DFT results

crystal, space group, system, functional, result, experiment
CdCl2-type NiCl₂, -, -, HSE, theoretical bandgap energy 4.10 eV, band gap 4.7 eV
cubic GeS, "Fm-3m, cubic", -, r²SCAN, crystallographic density Dx 4.441 g/cm^3; average nearest-neighbour interatomic distance 2.695 Å; unit-cell parameter a 5.390 Å; average nearest-neighbor distance at the 6-coordinate S site 2.695 Å, "GeS (amorphous): density 3.31 g/cm³ (red-brown form, specific gravity)"
ordered Ge₀.₂₅Si₀.₇₅O₂, "C2/m, monoclinic", biaxially strained by -3% in the (100) plane, GGA-PBE, electron effective mass m* 0.46 m₀, -
BiSbSeTe₂, "R3m, rhombohedral", -, optB88-vdW, formation energy from the elements -0.27 eV per atom, -